Calculated properties

| Compound | Space group | Functional | Remark | Result |
|---|---|---|---|---|
| LiYRh3Ir | R3m | r2SCAN | the magnetic order is undecided | net spin moment 0.11 μ_B/atom |
| rutile cobalt(II) fluoride | - | derived from r²SCAN+U and from harmonic phonons (PBEsol) | - | harmonic volumetric specific heat at 298 K calculated with PBEsol 3.08 MJ/(m³·K) |